ωB97M-V/SMD//B3LYP-D4 predicts that the aqueous cleavage of the Al-Sb bond of Al(OH)2(H2O)-SbH2 (a cluster model of AlSb) by water (3 further explicit waters, in pure water, hydrolysis) (remark: this method missed its lab check; includes the metal's uptake of water; the metal may hold too few waters) has an electronic energy of the intermediate relative to the separated reactants (with the bond broken and no new group other than water on the metal) of -70.9 kJ/mol and an Eel(TS2, H transfer) − Eel(separated reactants) of -53.0 kJ/mol. ωB97M-V/SMD//B3LYP-D4 predicts that the aqueous-phase reaction of HF2⁻ with Si(OH)3-SiH3 (Si cluster model) that breaks the Si-Si bond (microsolvated by 6 extra waters, 1 mol/L etchant, associative route) (remark: this method missed its lab check) has a ΔE_elec of the intermediate (adduct) vs. separated reactants of -28.6 kJ/mol.